Task: estimate the DFT-PBEsol result for Ti3Cu2Zn [P4/mmm].
Answer: c13 129.4 GPa, c33 156.7 GPa, c44 81.24 GPa, maximum site-projected spin moment 0.676 μB, isotropic Poisson ratio (VRH) 0.364 and longitudinal sound velocity vl (polycrystalline) 5.434 km s⁻¹

Q: What does DFT-PBEsol give for tetragonal silver cadmium iodide [P-42m, no. 111]?
A: The c13 is 14.54 GPa, the c33 is 21.31 GPa, the c44 is 10.10 GPa, the isotropic Poisson ratio (VRH) is 0.329, the longitudinal sound velocity vl (polycrystalline) is 2.107 km s⁻¹ and the shear sound speed (polycrystalline) is 1.063 km s⁻¹.

Q: What does DFT-r2SCAN give for tetragonal ordered In0.8Al0.2As [I-4m2, no. 119]?
A: The c13 is 47.24 GPa, the c33 is 88.22 GPa, the c44 is 41.43 GPa, the isotropic Poisson ratio (VRH) is 0.280, the hardness (Vickers, empirical estimate) is 4.775 GPa and the longitudinal sound velocity vl (polycrystalline) is 4.439 km s⁻¹.

Task: estimate the GAM result for rhombohedral Cs2Ge2O3 [R-3m, no. 166].
Answer: c13 5.97 GPa, c33 23.17 GPa, c44 8.66 GPa, isotropic Poisson ratio (VRH) 0.209, longitudinal sound velocity vl (polycrystalline) 3.314 km s⁻¹ and shear sound speed (polycrystalline) 2.010 km s⁻¹

Q: What does r²SCAN+rVV10 give for trigonal FeGa2O4 [P-3m1, no. 164]?
A: The c13 is 85.64 GPa, the c33 is 97.40 GPa, the c44 is 35.13 GPa, the maximum site-projected spin moment is 3.718 μB and the isotropic Poisson ratio (VRH) is 0.331.

Q: What does DFT-PBEsol give for InAl3AsSb3 [R3m]?
A: The c13 is 29.63 GPa, the c33 is 103.2 GPa, the c44 is 24.87 GPa, the isotropic Poisson ratio (VRH) is 0.277, the hardness (Vickers, empirical estimate) is 4.273 GPa and the longitudinal sound velocity vl (polycrystalline) is 4.481 km s⁻¹.

Q: What does DFT-HSE06 give for rhombohedral CaTaN2 [R-3m, no. 166]?
A: The c13 is 105.9 GPa, the c33 is 421.4 GPa, the c44 is 154.4 GPa, the isotropic Poisson ratio (VRH) is 0.200, the longitudinal sound velocity vl (polycrystalline) is 7.079 km s⁻¹ and the shear sound speed (polycrystalline) is 4.335 km s⁻¹.

Q: What does DFT-PBEsol give for hexagonal Mg2ZnBN3 [P63/mmc, no. 194]?
A: The c13 is 58.90 GPa, the c33 is 252.7 GPa, the c44 is 21.99 GPa, the isotropic Poisson ratio (VRH) is 0.348, the longitudinal sound velocity vl (polycrystalline) is 7.191 km s⁻¹ and the shear sound speed (polycrystalline) is 3.473 km s⁻¹.

Q: What does DFT-PBEsol give for tetragonal ZrPtAg [I4mm, no. 107]?
A: The c13 is 112.2 GPa, the c33 is 269.8 GPa, the c44 is 68.19 GPa and the isotropic Poisson ratio (VRH) is 0.335.

Task: estimate the DFT-PBEsol result for PtSiP2 [P-4m2].
Answer: c13 112.1 GPa, c33 223.0 GPa, c44 51.49 GPa, Drude ħω_p (rms average over x, y and z) 4.079 eV, ωp (basal plane) 4.382 eV and Drude ħω_p (c-axis component) 3.394 eV

Task: estimate the DFT-PBEsol result for tetragonal Mo2RuCu [P4mm, no. 99].
Answer: c13 200.1 GPa, c33 421.6 GPa, c44 47.53 GPa, Drude ħω_p (rms average over x, y and z) 4.046 eV, ωp (basal plane) 4.013 eV and Drude ħω_p (c-axis component) 4.112 eV

Q: What does DFT-PBEsol give for rhombohedral SrSnSe2 [R-3m, no. 166]?
A: The c13 is 39.33 GPa, the c33 is 77.27 GPa, the c44 is 42.00 GPa, the isotropic Poisson ratio (VRH) is 0.267, the longitudinal sound velocity vl (polycrystalline) is 4.046 km s⁻¹ and the shear sound speed (polycrystalline) is 2.281 km s⁻¹.

Task: estimate the DFT-HSE06 result for tetragonal V2Pd5Pt [I4/mmm, no. 139] (remark: not the ground state).
Answer: c13 138.1 GPa, c33 260.4 GPa, c44 106.5 GPa, maximum site-projected spin moment 1.860 μB, isotropic Poisson ratio (VRH) 0.296 and longitudinal sound velocity vl (polycrystalline) 4.864 km s⁻¹

Q: What does DFT-PBEsol give for tetragonal TaVNbRu [P4mm, no. 99]?
A: The c13 is 158.6 GPa, the c33 is 361.3 GPa, the c44 is 83.13 GPa, the isotropic Poisson ratio (VRH) is 0.336, the longitudinal sound velocity vl (polycrystalline) is 5.452 km s⁻¹ and the shear sound speed (polycrystalline) is 2.712 km s⁻¹.

Task: estimate the DFT-PBEsol result for Ga4BSb5 [I-4].
Answer: c13 41.57 GPa, c33 96.62 GPa, c44 47.26 GPa, isotropic Poisson ratio (VRH) 0.238, hardness (Vickers, empirical estimate) 5.686 GPa and longitudinal sound velocity vl (polycrystalline) 4.365 km s⁻¹

Task: estimate the DFT-PBEsol result for rhombohedral CuSnPTe [R3m, no. 160].
Answer: c13 42.20 GPa, c33 107.3 GPa, c44 22.34 GPa, isotropic Poisson ratio (VRH) 0.358, longitudinal sound velocity vl (polycrystalline) 3.982 km s⁻¹ and shear sound speed (polycrystalline) 1.873 km s⁻¹

Q: What does DFT-PBEsol give for hcp indium?
A: The c13 is 35.71 GPa, the c33 is 55.45 GPa, the c44 is 1.50 GPa, the isotropic Poisson ratio (VRH) is 0.465, the longitudinal sound velocity vl (polycrystalline) is 2.530 km s⁻¹ and the shear sound speed (polycrystalline) is 0.645 km s⁻¹.
As measured, In (A6 (tetragonal), I4/mmm) has a transverse speed of sound of 710 m/s. As measured, In (I4/mmm) has a longitudinal speed of sound of 2.5 km/s. As measured, In (tetragonal, I4/mmm) has a Poisson's ratio of 0.45.

Task: estimate the DFT-PBEsol result for rhombohedral CsIrSe2 [R3m, no. 160].
Answer: c13 35.71 GPa, c33 85.80 GPa, c44 28.74 GPa, isotropic Poisson ratio (VRH) 0.272, longitudinal sound velocity vl (polycrystalline) 3.662 km s⁻¹ and shear sound speed (polycrystalline) 2.050 km s⁻¹

Task: estimate the DFT-PBEsol result for tetragonal HfTiMoPd [P4mm, no. 99].
Answer: c13 118.8 GPa, c33 273.9 GPa, c44 50.96 GPa, isotropic Poisson ratio (VRH) 0.345, longitudinal sound velocity vl (polycrystalline) 4.842 km s⁻¹ and shear sound speed (polycrystalline) 2.356 km s⁻¹

Task: estimate the DFT-PBEsol result for rhombohedral La2PdTe [R-3m, no. 166].
Answer: c13 48.30 GPa, c33 101.2 GPa, c44 22.84 GPa, isotropic Poisson ratio (VRH) 0.337, longitudinal sound velocity vl (polycrystalline) 3.554 km s⁻¹ and shear sound speed (polycrystalline) 1.761 km s⁻¹

Task: estimate the DFT-PBEsol result for tetragonal ordered Mg0.2Zn0.8Te [I-4m2, no. 119].
Answer: c13 37.83 GPa, c33 65.81 GPa, c44 25.40 GPa, isotropic Poisson ratio (VRH) 0.311, longitudinal sound velocity vl (polycrystalline) 3.737 km s⁻¹ and shear sound speed (polycrystalline) 1.956 km s⁻¹

Q: What does DFT-HSE06 give for tetragonal CaLuZn [I4mm, no. 107]?
A: The c13 is 23.00 GPa, the c33 is 66.51 GPa, the c44 is 32.17 GPa, the isotropic Poisson ratio (VRH) is 0.190, the longitudinal sound velocity vl (polycrystalline) is 3.710 km s⁻¹ and the shear sound speed (polycrystalline) is 2.295 km s⁻¹.

Q: What does DFT-PBEsol give for trigonal Pb2CdSe3 [P-3m1, no. 164]?
A: The c13 is 46.96 GPa, the c33 is 82.24 GPa, the c44 is 30.85 GPa, the isotropic Poisson ratio (VRH) is 0.323, the longitudinal sound velocity vl (polycrystalline) is 3.368 km s⁻¹ and the shear sound speed (polycrystalline) is 1.723 km s⁻¹.

Task: estimate the DFT-r2SCAN result for Sr4SSe3 [P4/mmm].
Answer: c13 16.13 GPa, c33 107.2 GPa, c44 23.98 GPa, isotropic Poisson ratio (VRH) 0.226, longitudinal sound velocity vl (polycrystalline) 4.538 km s⁻¹ and shear sound speed (polycrystalline) 2.699 km s⁻¹

Task: estimate the DFT-PBEsol result for tetragonal ScPd2Ag [P4/mmm, no. 123].
Answer: c13 126.2 GPa, c33 213.6 GPa, c44 75.50 GPa, isotropic Poisson ratio (VRH) 0.322, longitudinal sound velocity vl (polycrystalline) 4.931 km s⁻¹ and shear sound speed (polycrystalline) 2.529 km s⁻¹

Q: What does DFT-PBEsol give for rhombohedral HgAl2Se2 [R-3m, no. 166] (remark: doubtful: it relaxed to a cell whose proportions differ from the given one's by over 8%)?
A: The c13 is 5.62 GPa, the c33 is 20.16 GPa, the c44 is 2.44 GPa and the isotropic Poisson ratio (VRH) is 0.295.

Q: What does BEEF-vdW give for hexagonal RbCuTe [P63/mmc, no. 194]?
A: The c13 is 9.55 GPa, the c33 is 36.08 GPa, the c44 is 12.07 GPa, the isotropic Poisson ratio (VRH) is 0.237, the longitudinal sound velocity vl (polycrystalline) is 3.215 km s⁻¹ and the shear sound speed (polycrystalline) is 1.887 km s⁻¹.

Q: What does DFT-PBEsol give for rhombohedral FrYSe2 [R-3m, no. 166]?
A: The c13 is 23.72 GPa, the c33 is 79.63 GPa, the c44 is 24.35 GPa, the isotropic Poisson ratio (VRH) is 0.252, the longitudinal sound velocity vl (polycrystalline) is 3.370 km s⁻¹ and the shear sound speed (polycrystalline) is 1.941 km s⁻¹.

Task: estimate the GFN1-xTB (tight binding) result for SnSi4C5 [I-4m2].
Answer: c13 134.3 GPa, c33 298.2 GPa, c44 142.0 GPa, isotropic Poisson ratio (VRH) 0.247, hardness (Vickers, empirical estimate) 18.07 GPa and longitudinal sound velocity vl (polycrystalline) 9.263 km s⁻¹

Q: What does DFT-HSE06 give for Zr2ZnN [R-3m]?
A: The c13 is 72.07 GPa, the c33 is 208.9 GPa, the c44 is 76.88 GPa, the isotropic Poisson ratio (VRH) is 0.244, the longitudinal sound velocity vl (polycrystalline) is 5.995 km s⁻¹ and the shear sound speed (polycrystalline) is 3.487 km s⁻¹.

Task: estimate the BLYP result for hexagonal CsBrF2 [P63/mmc, no. 194] (remark: doubtful: it relaxed to a cell whose proportions differ from the given one's by over 8%).
Answer: c13 10.24 GPa, c33 17.94 GPa, c44 0.61 GPa, isotropic Poisson ratio (VRH) 0.434, longitudinal sound velocity vl (polycrystalline) 2.181 km s⁻¹ and shear sound speed (polycrystalline) 0.743 km s⁻¹

Q: What does DFT-HSE06 give for tetragonal Pd2PtSn [P4/mmm, no. 123]?
A: The c13 is 140.2 GPa, the c33 is 256.4 GPa, the c44 is 81.83 GPa, the isotropic Poisson ratio (VRH) is 0.334, the longitudinal sound velocity vl (polycrystalline) is 4.486 km s⁻¹ and the shear sound speed (polycrystalline) is 2.241 km s⁻¹.